Computed values

wurtzite ZnO (space group P63mc), Ag on Zn's site next to Li on Zn's site, charge 0, spin 1, about Cs symmetry, nucleus: Zn with 4 O at 1.96 to 1.98 Å, 3.28 Å from the atom with the most spin, mean of 2 alike; hybrid DFT (HSE06); quadrupole coupling constant of ⁶⁷Zn 6.15 MHz; quadrupolar asymmetry parameter η$_Q$ 0.89; spin density integrated over the atom's Voronoi cell 0.004 electrons; s-orbital spin population in the atom's PAW sphere -0.003 electrons; local p-channel spin population (PAW-sphere projection) -0.003 electrons; d-orbital spin population in the atom's PAW sphere 0.011 electrons
cassiterite (tin dioxide), Sb$_{Sn}$-Zn$_{Sn}$ complex, charge +1, spin 1, about C1 symmetry, nucleus: Zn with 5 O at 1.95 to 2.22 Å, part of the defect, 2.29 Å from the atom with the most spin; r²SCAN on HSE06 geometries; quadrupole coupling constant of ⁶⁷Zn 14.5 MHz; spin density integrated over the atom's Voronoi cell 0.011 electrons